Simulation summary

Formula & Case & Functional & Remark & Bader atomic charge q(Al) in the electronic ground state [e] & q_Bader(Al) with the core hole (hole charge included) [e] \\
\hline
bare amorphous Al2O3 & surface Al atom (bonded to 4 O, and to Cl of the adsorbate; 1.0 Å below the adsorbate-free surface's top heavy atom) beside intact adsorbed BCl3, coverage 0.90 per nm² & r²SCAN on r²SCAN+rVV10 geometries & one small patch, and a learned potential made the glass; at best metastable, as a reacted form is lower; a bond of the surface opens & 2.48 & 2.86 \\
clean AlN(10-10) & surface Al atom (bonded to H and 3 N; 0.1 Å above the adsorbate-free surface's top heavy atom) beside reacted SiH3(NiPr2) (split into C6H16NSi (on Al and N) and H (on Al)), θ = 1.08 nm⁻² & r²SCAN on r²SCAN+rVV10 geometries & other products may be lower & 2.36 & 2.54 \\